| formula | symmetry | system | theory | cell volume per atom [Å3/atom] |
|---|---|---|---|---|
| Ga4SbAs2P | P-42m | ε_biax = +3% in the (001) plane | GFN1-xTB (tight binding) | 25.5 |